Simulation summary

1. amorphous InGaZnO4 of low density (5.24 g/cm³), O atom (bonded to 1 In, 1 Ga and 2 Zn at 1.84 to 2.18 Å), defect-free, quenched sample 3: HSE06 on r²SCAN geometries (remark: such values missed their lab check; a learned potential made the glass) ¹⁷O QCC (C_Q) 3.06 MHz